Ni3Si2 in Cmcm, interstitial F; DFT (r2SCAN) (remark: with the framework broken); binding energy of one added F atom 0.67 eV
Ti3ZnN in Cmcm, interstitial F; DFT (r2SCAN); binding energy of one added F atom 2.88 eV; volume that one added F atom takes up 7.3 Å³; change of the cell's net moment with one F atom added 0.00 μB